Within r²SCAN ΔSCF on r²SCAN+rVV10 geometries, a C atom (in CHCoO2; bonded to H, 2 O and Co) of the adsorbed product of the step O-Co(C5H5)* + HCOOH → O-Co(O2CH)* + CpH (earlier: CoCp2 binds at O-H and loses Cp as CpH) on OH-terminated α-cristobalite SiO₂(101) bearing 4.9 single Si–OH groups per square nanometer (surface coverage 0.61 nm⁻²) (remark: not checked against measurements; the product may have lower forms; less sure, as electrons probably drifted into a level that the hole pulls down) is found to have a C 1s binding energy shift vs. gaseous HCOOH (reference C bonded to H and 2 O) of -1.34 eV and a screening-induced part of the C 1s core-level shift relative to the C bonded to H and 2 O in free HCOOH molecules of -1.65 eV.